Calculated properties

Formula	Space group	System	Theory	Remark	Result
cubic Ni3Al	#221	C bound to the Ni vacancy, C in 5-fold Ni coordination	r²SCAN+rVV10 on rescaled r²SCAN geometries	not checked against measurements; run without spin, though r2SCAN would give the crystal moments	interstitial C–vacancy binding energy without zero-point correction (positive = attractive) 0.20 eV; trapping energy of interstitial carbon at the vacancy (positive if trapping is favourable, including r2SCAN zero-point energy) 0.21 eV
cubic Pt	#225	C–vacancy complex, C in 5-fold Pt coordination	r2SCAN	not checked against measurements; run without spin, though r2SCAN would give the crystal moments	interstitial C–vacancy binding energy without zero-point correction (positive = attractive) 0.15 eV; interstitial C–vacancy binding energy including zero-point energy (positive = attractive) 0.17 eV